First-principles data

DFT (PBEsol) run on rhombohedral Al4C3 (R-3m), +2.25% shear strain between [1-100] and [0001] finished: lowest optical phonon at the zone centre (negative if imaginary) = 164.8 cm⁻¹, mean electronic relative permittivity = 8.108, long-wavelength refractive index (mean over directions) = 2.847 [lab value: unstrained Al4C3 (hexagonal, R-3m): refractive index 2.7 (at 589 nm)]
PET-OMat-S (machine-learned potential) run on Cd3Mg3S2Se4 (P3m1) finished: formation energy = -1.0 eV per atom
DFT (r2SCAN) run on BeCdGeS3O (P1) finished: mean distance from S to its 2 nearest neighbours = 2.179 Å
DFT (LDA) run on TaNiP (P-6m2) finished: density of states within about 0.2 eV of the Fermi level = 0.161 states/eV per atom, mean Fermi velocity = 3.563 10⁵ m/s
DFT (r2SCAN) run on Nb3Co2In3 (P-62m) finished: net magnetic moment = 0.3 μB per atom
DFT (r2SCAN) run on Ti2PdAg (Fm-3m) finished: lowest optical phonon at the zone centre (negative if imaginary) = 74.29 cm⁻¹
MACE-MPA-0 (machine-learned potential) run on KCd4Sb3 (P4/mmm) finished: formation energy = -0.2 eV per atom
DFT (r2SCAN) run on Ag2ZnSiSe2S2 (Pc) finished: mean distance from S to its 4 nearest neighbours = 2.396 Å, mean distance from Se to its 4 nearest neighbours = 2.524 Å
r²SCAN+D3(BJ) run on RbNa4CuO2Se (P4/mmm) finished: lowest optical phonon at the zone centre (negative if imaginary) = 61.79 cm⁻¹, mean electronic relative permittivity = 3.397, long-wavelength refractive index (mean over directions) = 1.843
r²SCAN+SOC run on full-Heusler Co2FeSi finished: net magnetic moment = 1.5 μB per atom [lab value: saturation moment per atom 1.5 μB (L2_1 Heusler)]
DFT (PBEsol) run on BaRh2Cu3 (P6/mmm), on the lattice of BaRh2Zn3 finished: density of states within about 0.2 eV of the Fermi level = 1.028 states/eV per atom
DFT (r2SCAN) run on BeHg2ZnTe4 (R3m), +1.2% biaxial strain in the (10-10) plane (remark: without LO-TO splitting) finished: highest zone-center phonon frequency = 449 cm⁻¹